First-principles data

InGaZnO₄ quenched into the amorphous state at 3 K ps⁻¹, O atom (bonded to 3 In and 1 Ga; 2.95 Å from the defect) at an O vacancy (charge 0; the missing O was bonded to 3 Ga; nearest metals Ga at 1.7 Å, Ga at 1.9 Å, Ga at 2.4 Å, Ga at 2.8 Å and Zn at 3.3 Å) by HSE06 on r2SCAN geometries (remark: such values missed their lab check; a learned potential made the glass) => C_Q (e²qQ/h) of ¹⁷O -2.20 MHz